First-principles data

formula  symmetry  system  method  displacement of W from the lattice site [Å]
zinc blende boron phosphide  F-43m  tungsten on the boron site (W_B), +1 charge state with 2 unpaired e⁻  r²SCAN  0.00
diamond-cubic germanium  -  tungsten on a lattice site (W_Ge), neutral charge state, spin magnetic moment 2 μB  r²SCAN  0.00